With HSE06 on r²SCAN geometries, we obtain for an In atom (bonded to 5 O; 2.20 Å from the defect) at an O vacancy holding one H (charge -1; as H on metal; the missing O was bonded to 3 In; nearest metals In at 2.0 Å, In at 2.2 Å, In at 2.3 Å, Ga at 3.2 Å and Zn at 3.6 Å) in InGaZnO$_4$ (amorphous, low density, 4.75 g/cm³) (remark: such values missed their lab check, which had only other elements; a learned potential made the glass; it may ionize in a larger cell; metals trap two of the electrons, and in HSE06 such forms are almost never as stable as charge +1) a quadrupole coupling C_Q of ¹¹⁵In of 355 MHz.